| formula | symmetry | system | method | result |
|---|---|---|---|---|
| tetragonal Y₅Te | P4/mmm, no. 123 | - | r2SCAN | a-axis length 3.893 Å; c 12.26 Å; crystal density 5.112 g/cm3; mean nearest-neighbor separation 3.381 Å; shortest nearest-neighbor distance 3.255 Å |
| tetragonal WSi | P4/nmm, no. 129 | substitutional arsenic on the silicon site (AsSi), 1 in 16 | r2SCAN | a-axis length 3.174 Å; c 5.590 Å; average bond length at the dopant site (14 nearest neighbors) 2.817 Å; change in average atomic volume 0.613 % |
| AlSb | - | substitutional iron on the aluminum site (FeAl), 1 in 27 | HSE06 | a-axis length 6.168 Å; average bond length at the dopant site (4 nearest neighbors) 2.654 Å; change in average atomic volume -0.061 % |
| trigonal SiC | P3m1, no. 156 | substitutional chlorine on the carbon site (ClC) (site 2 of 5), 1 in 20 | r2SCAN | a-axis length 3.111 Å; c 12.71 Å; change in average atomic volume 3.112 % |